Computed values

[HSE] Zr4SnSe8 (R-3m): calculated band gap = 0.00 eV
[r2SCAN+rVV10 shifted to the HSE06 gap] C12H8BrCuN2 (P-1, no. 2): refractive index at long wavelengths = 1.96, electronic permittivity = 3.84, refractive index at 589 nm = 2.13, birefringence at long wavelengths = 0.563, birefringence at 589 nm = 0.692, onset of direct absorption at 1 per μm = 2.22 eV
[r²SCAN] CuTi8Sb2 (C2/m, no. 12): calculated band gap with spin-orbit coupling = 0.00 eV
[r²SCAN] LaMg2Pd9 (P4/mmm): mean interband ε2 from 800 to 2500 nm = 28
[r2SCAN+U+rVV10] Cu2PbNaBr6 (C2/c, no. 15): volume = 29.1 Å³ per atom
[r2SCAN+rVV10] PaNiHgSe3 (P-1, no. 2): volume = 28.1 Å³ per atom
[r2SCAN shifted to the HSE06 gap] NbP4O12 (C2/c, no. 15): refractive index at 589 nm (at 47° from c) = 1.66, refractive index at 589 nm (along b) = 1.66, refractive index at 589 nm (at 20° from a) = 1.75
[r²SCAN] NpRh2Ge2 (I4/mmm): permittivity at 633 nm (ε1) = 1.6, permittivity at 633 nm (ε2) = 16
[r²SCAN] Ir8CoCr2 (C2/m, no. 12): largest spin moment within a sphere = 2.39 μB
[r2SCAN+rVV10] Cd3Te2S (P3m1): electrons per atom (filled shells, Cd 4d) = 10, band centre from the valence band top (filled shells, Cd 4d) = -8.45 eV, electrons per atom (filled shells, Te 5s) = 1.9, band centre from the valence band top (filled shells, Te 5s) = -10.91 eV, electrons per atom (filled shells, Te 5p) = 5.1, band centre from the valence band top (filled shells, Te 5p) = -2.11 eV
[HSE] Ga2BaTe4 (Cccm, no. 66): calculated band gap = 1.21 eV
[r²SCAN] Ni9V2Mg (P4/mmm, no. 123): resistivity times mean free path along worst axis = 53.2 ×10⁻¹⁶ Ω m²
[r²SCAN] InCa2Ge (Amm2, no. 38): plasma frequency = 2.60 eV, rms Fermi velocity = 5.66 ×10⁵ m/s, resistivity times mean free path = 42.4 ×10⁻¹⁶ Ω m², lowest plasma frequency = 1.16 eV, highest plasma frequency = 4.09 eV, resistivity times mean free path along best axis = 17.5 ×10⁻¹⁶ Ω m²
[r²SCAN] Mg2Pd8Zn (P4/mmm): interband ε2 (3 eV) = 10, interband ε2 (5 eV) = 5.2
[r²SCAN] Zn2ScBa (P4/mmm, no. 123): quadrupole coupling size (Sc) = 18.9 MHz, highest NQR line (Sc) = 4.06 MHz, field gradient Vzz (Zn) = -2.28 ×10²¹ V/m², field gradient's asymmetry (Zn) = 0.00, quadrupole coupling size (Zn) = 6.73 MHz, highest NQR line (Zn) = 2.02 MHz
[r²SCAN] BaRh3In2 (P6/mmm): field gradient Vzz (Ba) = 5.54 ×10²¹ V/m², field gradient's asymmetry (Ba) = 0.00, quadrupole coupling size (Ba) = 31.6 MHz, highest NQR line (Ba) = 15.8 MHz, field gradient Vzz (Rh) = -4.98 ×10²¹ V/m², field gradient's asymmetry (Rh) = 0.57